According to the study of doping limits (r²SCAN, against HSE06's band edges), the sodium praseodymium molybdenum oxide NaPrMo$_{2}$O$_{8}$ (I-4, No. 82) has a p-type pinning energy relative to the VBM of 2.25 eV and an E$_{CBM}$ − E$_{pin}$ for n-type doping of 0.23 eV.
According to the study of doping limits (r²SCAN, against HSE06's band edges), MgAg$_{2}$SiSe$_{4}$ (I-4, No. 82) has a p-type pinning energy relative to the VBM of 0.38 eV and an E$_{CBM}$ − E$_{pin}$ for n-type doping of 0.77 eV.
At the the study of doping limits (r²SCAN, against HSE06's band edges) level, Ba3SiO (Pnma) shows a p-type pinning energy relative to the VBM of -0.03 eV.
According to the study of doping limits (r²SCAN+rVV10, against HSE06's band edges), MgHg4Te5 (I-4) has a p-type pinning energy relative to the VBM of -0.10 eV and an E$_{CBM}$ − E$_{pin}$ for n-type doping of -0.28 eV.